First-principles data

Compound; Symmetry; Theory; Result
Yb5Ru2O12; C2/m; r2SCAN; electron effective mass me* at 27° from the (001) normal 43 m0
Cs₂LiVO₄; Cmc2₁, No. 36; r2SCAN; "modulus of the vanadium nuclear quadrupole coupling e²Qq/h 3.31 MHz; highest-frequency V NQR line 0.709 MHz"
C₁₄H₁₂CuN₈S₂; C2/c, No. 15; r²SCAN+rVV10; "electron DOS effective mass 18 m0; conduction-band effective DOS at 300 K 2e+21 cm^-3; gap to the next-higher conduction band in the same spin channel 1.98 eV; hole mass 12 m0; valence band DOS mass 8.7 m0; effective density of states for holes at T = 300 K 6.4e+20 cm^-3"
Zr₄MnBi₂; I4/mcm, No. 140; r2SCAN; "Vzz at the Zr nucleus 4.05 ×10²¹ V/m²; quadrupole asymmetry parameter for zirconium 0.33; modulus of the zirconium nuclear quadrupole coupling e²Qq/h 17.2 MHz; highest-frequency Zr NQR line 5.06 MHz; Vzz at the Mn nucleus 0.98 ×10²¹ V/m²; quadrupole asymmetry parameter for manganese 0.00"
CsBi₃Se₅; Pnma, No. 62; r²SCAN shifted to the HSE06 gap + SOC; "RI (long-wavelength limit) 3.69; electronic contribution to the dielectric constant 13.6; refractive index at a wavelength of 589 nm 4.51; static electronic birefringence 0.640; optical birefringence at 589 nm 0.573; photon energy hν at the 1 per micron onset of direct absorption 1.04 eV"
Ce₂Al₃Ge₄; Cmce, No. 64; r2SCAN; formation energy -0.52 eV per atom
Mg₃HfCo₈; R3m, No. 160; r2SCAN; "ρ × λ (worst axis) 15.2 ×10⁻¹⁶ Ω m²; transport spin polarisation 47 %"
Mg4Au2Ga3; P-1; r2SCAN; V/N 18.9 Å³/atom